Calculated properties

| compound | space group | case | theory | remark | highest zone-center phonon [cm-1] |
|---|---|---|---|---|---|
| La₂Ir₃CuAl₄ | #115 | - | GGA-PBEsol | without LO-TO splitting | 353 |
| Hf₅Mn₄Ru | #123 | - | SevenNet-0 (machine-learned potential) | without LO-TO splitting | 190 |
| Hf₃Pd | #223 | - | GGA-PBEsol | without LO-TO splitting | 204 |
| BaLa₅O₈ | #82 | - | GGA-PBEsol | without LO-TO splitting | 406 |
| IrRhIn₄ | #123 | - | PET-OMAD-S (machine-learned potential) | without LO-TO splitting | 179 |
| C4H3N3 | Pc | at 1.5 GPa | r2SCAN+D3(BJ) | without LO-TO splitting | 3279 |
| ordered Cd₀.₄Hg₀.₆Te | #119 | - | GGA-PBEsol | without LO-TO splitting | 151 |
| Mg₆PbO₈ | #225 | - | GGA-PBEsol | without LO-TO splitting | 576 |
| Nb₂RuMo | #123 | - | GGA-PBEsol | without LO-TO splitting | 263 |
| CrAu3 | Pm-3m | - | r2SCAN meta-GGA | without LO-TO splitting | 177 |
| Cd₂InSbO₆ | #146 | - | optPBE-vdW | without LO-TO splitting | 648 |
| LaRuSbO₆ | #149 | - | GGA-PBEsol | without LO-TO splitting | 666 |
| BaAgF6 | R-3m | - | PET-MAD-S 1.6 (machine-learned potential) | without LO-TO splitting | 528 |
| InGeP | #8 | - | r2SCAN meta-GGA | without LO-TO splitting | 298 |
| AuNi2InSn4 | P-3m1 | - | GGA-PBEsol | without LO-TO splitting | 214 |
| Ta₃PdPt₂ | #123 | - | MACE-MPA-0 (machine-learned potential) | without LO-TO splitting | 173 |
| In2BAl2P5 | I-4m2 | - | GGA-PBEsol | without LO-TO splitting | 596 |
| ordered Sr₀.₈Ba₀.₂O | #87 | - | GGA-PBEsol | without LO-TO splitting | 366 |
| Hf₄RhCu | #65 | - | PET-MAD-S 1.6 (machine-learned potential) | without LO-TO splitting | 172 |
| VRhCoNi | #47 | - | MACE-MPA-0 (machine-learned potential) | without LO-TO splitting | 264 |
| PtPd2Ga | P4/mmm | - | PET-OMat-S (machine-learned potential) | without LO-TO splitting | 211 |
| Hf₄ZnIn₃ | #139 | - | PET-OMat-S (machine-learned potential) | without LO-TO splitting | 171 |
| MgCdZnSe₃ | #44 | - | GGA-PBEsol | without LO-TO splitting | 306 |
| BePbN2 | I-42d | - | MACE-MPA-0 (machine-learned potential) | without LO-TO splitting | 595 |